Calculated properties

| formula | space group | case | method | electron affinity [eV] |
|---|---|---|---|---|
| Cs2FI | P4/mbm | (100) surface, 4.4 Å film | HSE | 0.95 |
| CSi5 (100) surface | I-4m2 | 7.1 Å slab, dangling bonds saturated with H | GGA-PBEsol | 3.99 |